According to HSE06, oxygen interstitial close to the amorphous HfO$_2$/amorphous In$_3$GaZn$_2$O$_8$ interface (interface 1, 1.0 Å into a-HfO$_2$, bonds to 2 Hf + 1 O + 1 Zn (q = +2) and to 1 Hf + 1 In + 1 Zn (q = -2)) (remark: one site in one model; the glass itself may hold the carrier; includes a wider rearrangement of the stack; the defect moves or rebonds away from this site; not converged with the cell's size; this method missed its lab check) has a transition level above valence band of amorphous In3GaZn2O8 (+2/+1) of 0.23 eV, a transition level below conduction band of amorphous In3GaZn2O8 (+2/+1) of 2.03 eV, a transition level above valence band of amorphous HfO2 (+2/+1) of 0.66 eV and a transition level below conduction band of amorphous HfO2 (+2/+1) of 4.90 eV.

According to r2SCAN, oxygen interstitial close to the amorphous Al$_2$O$_3$/amorphous In$_3$GaZn$_2$O$_8$ interface (located 2.4 Å from interface 1 within a-In$_3$GaZn$_2$O$_8$, at q = +2 bonded to 2 Ga + 1 O, at q = -2 bonded to 2 Ga + 1 Zn) (remark: one site in one model; the glass itself may hold the carrier; the defect moves or rebonds away from this site; the same calculation in HSE06 missed its lab check) has a transition level above valence band of amorphous In3GaZn2O8 (+1/0) of 0.24 eV.